Compound, Space group, System, Functional, Ionization potential (IP) [eV]
As2Se3 (arsenic(III) selenide), C2/m, "atomically thin sheet, 1 layer", HSE06@PBE, 5.38